{"compound": "Ni9O8F2", "space_group": "C2/m", "method": "r²SCAN+U", "magnetic moment [μB per atom]": 0.95}